Calculated properties

HSE06+D3(BJ) gives a tellurium dopant on a selenium site (site 2 of 5) in Se$_{10}$Sn$_{4}$Ta (P$\bar{3}$m1, No. 164) (1 in 30) (remark: doubtful) a mean density of states in a window of roughly ±0.4 eV centred on E$_{F}$ of 0.148 states/eV per atom. rev-vdW-DF2 gives a zirconium dopant on a molybdenum site in A15 Mo$_{3}$Sn (Pm$\bar{3}$n, No. 223) (1 in 24) a mean density of states in a window of roughly ±0.4 eV centred on E$_{F}$ of 0.553 states/eV per atom. PBEsol predicts that CuGaLaMg (F$\bar{4}$3m, No. 216) has a mean density of states in a window of roughly ±0.4 eV centred on E$_{F}$ of 0.437 states/eV per atom. LDA predicts that Cu7GaAl4 (P-1) has a mean density of states in a window of roughly ±0.4 eV centred on E$_{F}$ of 0.228 states/eV per atom. r2SCAN predicts that a gallium dopant on a zinc site in AgCuGeTe$_{4}$Zn (I$\bar{4}$, No. 82) (1 in 5) has a mean density of states in a window of roughly ±0.4 eV centred on E$_{F}$ of 0.175 states/eV per atom. r2SCAN gives MgSi$_{2}$SrZn$_{2}$ (C2/m, No. 12) a mean density of states in a window of roughly ±0.4 eV centred on E$_{F}$ of 0.140 states/eV per atom. OFR2 predicts that CuNiSi$_{2}$Zr (I$\bar{4}$m2, No. 119) has a mean density of states in a window of roughly ±0.4 eV centred on E$_{F}$ of 0.304 states/eV per atom. PBEsol gives a gallium dopant on a germanium site in GeTaY (P4/nmm, No. 129) (1 in 8) a mean density of states in a window of roughly ±0.4 eV centred on E$_{F}$ of 0.768 states/eV per atom. HSE06 gives Au substituting for Ge in Mn3Ge (Pm-3m) (1 in 8) a mean density of states in a window of roughly ±0.4 eV centred on E$_{F}$ of 0.418 states/eV per atom, a degree of spin polarisation around E$_{F}$ of -47.47 %, a net spin magnetization integrated over the cell of 78.31 μ_B and a maximum spin magnetic moment on a single atom of 3.450 μ_B. r2SCAN+SOC predicts that BiCdGaTe (Cm, No. 8) has a mean density of states in a window of roughly ±0.4 eV centred on E$_{F}$ of 0.044 states/eV per atom. LDA gives a hafnium dopant on an indium site (7-fold site) in In$_{7}$Pd$_{3}$ (Im$\bar{3}$m, No. 229) (1 in 28) a mean density of states in a window of roughly ±0.4 eV centred on E$_{F}$ of 0.271 states/eV per atom. HSE06 predicts that an indium dopant on a gallium site in GaZn$_{2}$ (I4/mmm, No. 139) (1 in 9) has a mean density of states in a window of roughly ±0.4 eV centred on E$_{F}$ of 0.229 states/eV per atom. PBEsol gives Sc6Ag5Cu (Immm) a mean density of states in a window of roughly ±0.4 eV centred on E$_{F}$ of 0.963 states/eV per atom. PBEsol gives the neutral hafnium vacancy in HfV$_{4}$Zr (F$\bar{4}$3m, No. 216) (24-atom cell) a mean density of states in a window of roughly ±0.4 eV centred on E$_{F}$ of 1.419 states/eV per atom. r2SCAN gives 1T-hafnium ditelluride (remark: doubtful) a mean density of states in a window of roughly ±0.4 eV centred on E$_{F}$ of 0.178 states/eV per atom. PBEsol gives Hf5Ta2C7 (P-1) a mean density of states in a window of roughly ±0.4 eV centred on E$_{F}$ of 0.210 states/eV per atom. r2SCAN+D3(BJ) predicts that Nb3S2 (I4/mmm) has a mean density of states in a window of roughly ±0.4 eV centred on E$_{F}$ of 0.521 states/eV per atom. PBEsol predicts that a zinc dopant on a copper site (site 1 of 3) in Cu$_{3}$La$_{2}$NiSi$_{4}$ (P$\bar{4}$m2, No. 115) (1 in 9) has a mean density of states in a window of roughly ±0.4 eV centred on E$_{F}$ of 0.352 states/eV per atom. PBEsol predicts that a lead dopant on an aluminum site in AlHf$_{3}$N (Cmcm, No. 63) (1 in 6) has a mean density of states in a window of roughly ±0.4 eV centred on E$_{F}$ of 0.485 states/eV per atom. r2SCAN+rVV10 gives Hg substituting for Zn in MnZnGa2 (P4/mmm) (1 in 8) a mean density of states in a window of roughly ±0.4 eV centred on E$_{F}$ of 0.246 states/eV per atom, a net spin magnetization integrated over the cell of 0.000 μ_B and a maximum spin magnetic moment on a single atom of 3.720 μ_B. LDA gives an yttrium dopant on a lutetium site in Ba$_{2}$LuO$_{6}$W (Fm$\bar{3}$m, No. 225) (1 in 4) a mean density of states in a window of roughly ±0.4 eV centred on E$_{F}$ of 0.289 states/eV per atom. HSE06 predicts that CoLa$_{4}$Mg (F$\bar{4}$3m, No. 216) has a mean density of states in a window of roughly ±0.4 eV centred on E$_{F}$ of 0.798 states/eV per atom. r2SCAN-L predicts that a lanthanum dopant on an yttrium site (14-fold site) in Ag$_{5}$AuY$_{6}$ (P2/m, No. 10) (1 in 12) has a mean density of states in a window of roughly ±0.4 eV centred on E$_{F}$ of 0.791 states/eV per atom. r2SCAN predicts that IrSiTi (P$\bar{6}$m2, No. 187) has a mean density of states in a window of roughly ±0.4 eV centred on E$_{F}$ of 0.645 states/eV per atom, a G$_{Hill}$ of 87.15 GPa, a VRH-averaged elastic modulus E of 231.2 GPa, a stiffness matrix element C11 of 404.3 GPa, a stiffness matrix element C12 of 256.5 GPa and a stiffness matrix element C13 of 96.04 GPa.